Computed values

trigonal ZrAgAl (P31m, #157), neutral native silver interstitial (Ag$_{\mathrm{i}}$), 27-atom supercell
functional: r2SCAN
D(E) averaged from about 0.4 eV below to about 0.4 eV above E$_F$: 0.536 states/eV per atom

tetragonal Sr$_3$MnFeO$_7$ (I4mm, #107), nitrogen substituting for oxygen (N$_{\mathrm{O}}$) (next to 1 Fe and 1 Mn), 1/28 substitution
functional: vdW-DF-cx
D(E) averaged from about 0.4 eV below to about 0.4 eV above E$_F$: 0.228 states/eV per atom
degree of spin polarisation around E$_F$: 19.01 %
highest spin magnetic moment among all atomic sites: 2.788 μB

tetragonal Ni$_5$GeSi (P4/mmm, #123), zinc substituting for germanium (Zn$_{\mathrm{Ge}}$), 1/4 substitution
functional: PBEsol
D(E) averaged from about 0.4 eV below to about 0.4 eV above E$_F$: 0.806 states/eV per atom

tetragonal Mn$_3$Co$_5$Ni$_2$ (P4mm, #99), iron substituting for cobalt (Fe$_{\mathrm{Co}}$) (site 1 of 5), dopant: Fe, 20%
functional: PBEsol+SOC
remark: not the ground state
D(E) averaged from about 0.4 eV below to about 0.4 eV above E$_F$: 1.367 states/eV per atom
highest spin magnetic moment among all atomic sites: 2.369 μB
largest absolute orbital contribution to an atom's magnetic moment: 0.064 μB

trigonal MoAlN$_2$ (P3m1, #156), carbon substituting for nitrogen (C$_{\mathrm{N}}$) (next to 3 Al and 1 Mo), dopant: C, 12.5%
functional: PBEsol
D(E) averaged from about 0.4 eV below to about 0.4 eV above E$_F$: 0.591 states/eV per atom

orthorhombic Zr$_3$AlN (Cmcm, #63), hafnium substituting for zirconium (Hf$_{\mathrm{Zr}}$) (14-fold site), dopant: Hf, 5.56%
functional: PBEsol
D(E) averaged from about 0.4 eV below to about 0.4 eV above E$_F$: 0.607 states/eV per atom

GeSi8C3 (Pmm2), neutral C vacancy (next to 2 C), 48-atom cell
functional: LDA
D(E) averaged from about 0.4 eV below to about 0.4 eV above E$_F$: 0.257 states/eV per atom

monoclinic NbTe$_2$, sodium substituting for niobium (Na$_{\mathrm{Nb}}$) (site 2 of 2), 1/9 substitution
functional: HSE06
D(E) averaged from about 0.4 eV below to about 0.4 eV above E$_F$: 0.335 states/eV per atom

tetragonal Ta$_4$Ir$_5$Zn (P4/mmm, #123), neutral zinc vacancy defect (Vac$_{\mathrm{Zn}}$), 40-atom supercell
functional: BEEF-vdW
D(E) averaged from about 0.4 eV below to about 0.4 eV above E$_F$: 0.767 states/eV per atom

tetragonal Ta$_2$TiO$_6$ (P4$_2$/mnm, #136)
functional: HSE06
D(E) averaged from about 0.4 eV below to about 0.4 eV above E$_F$: 0.206 states/eV per atom
degree of spin polarisation around E$_F$: 59.24 %
highest spin magnetic moment among all atomic sites: 0.945 μB

cubic ScCoCuSn (F$\bar{4}$3m, #216)
functional: TPSS
D(E) averaged from about 0.4 eV below to about 0.4 eV above E$_F$: 0.723 states/eV per atom

rhombohedral VRuTe$_3$ (R$\bar{3}$, #148)
functional: AM05
D(E) averaged from about 0.4 eV below to about 0.4 eV above E$_F$: 0.685 states/eV per atom
degree of spin polarisation around E$_F$: 41.41 %
highest spin magnetic moment among all atomic sites: 1.948 μB

rhombohedral VZn$_3$Ga$_3$ (R$\bar{3}$m, #166), neutral zinc-on-vanadium antisite (Zn$_{\mathrm{V}}$), 28-atom supercell
functional: r2SCAN+SOC
D(E) averaged from about 0.4 eV below to about 0.4 eV above E$_F$: 0.290 states/eV per atom

tetragonal Ta$_{16}$CaPd$_{15}$ (I4mm, #107)
functional: r2SCAN+D3(BJ)-ATM+SOC
D(E) averaged from about 0.4 eV below to about 0.4 eV above E$_F$: 0.681 states/eV per atom

BaNbAs (P4/nmm), neutral As-on-Nb antisite, 24-atom cell
functional: PBEsol
D(E) averaged from about 0.4 eV below to about 0.4 eV above E$_F$: 0.565 states/eV per atom

cubic TaNb$_6$In (Pm$\bar{3}$, #200), neutral nitrogen interstitial (N$_{\mathrm{i}}$), 32-atom supercell
functional: HSE06
D(E) averaged from about 0.4 eV below to about 0.4 eV above E$_F$: 0.651 states/eV per atom